Simulation summary

Crystal	Functional	Decimal logarithm of the random telegraph signal noise in µV
fourfold vacancy beside Al in HfO2, 3 nm on 1.6 nm of SiO2 with a dipole of +0.4 V	HSE06 trap levels in a Markov noise model with charge-sheet steps	2.54